Simulation summary

Task: estimate the DFT (r2SCAN) result for Cs2KAsO4 (No. 11).
Answer: elastic constant (C11) 40.8 GPa, elastic constant (C12) 13.3 GPa, elastic constant (C13) 25.9 GPa, elastic constant (C22) 54.1 GPa, elastic constant (C23) 21.7 GPa and elastic constant (C33) 58.6 GPa

Q: What does r2SCAN+U+rVV10 give for Na2Mn2(C2O4)(SO3)2·2H2O (No. 15)?
A: The elastic constant (C11) is 95.1 GPa, the elastic constant (C12) is 36.4 GPa, the elastic constant (C13) is 49.1 GPa, the elastic constant (C22) is 79.4 GPa, the elastic constant (C23) is 34.2 GPa and the elastic constant (C33) is 79.0 GPa.

Task: estimate the DFT (r2SCAN) result for Mg2MnRh5B2 (No. 127).
Answer: elastic constant (C11) 269 GPa, elastic constant (C12) 141 GPa, elastic constant (C13) 111 GPa, elastic constant (C33) 370 GPa, elastic constant (C44) 92.3 GPa and elastic constant (C66) 83.1 GPa

Q: What does DFT (r2SCAN) give for Cu5O2(AsO4)2 (P-1)?
A: The elastic constant (C45) is -6.7 GPa, the elastic constant (C46) is -8.4 GPa and the elastic constant (C56) is 5.6 GPa.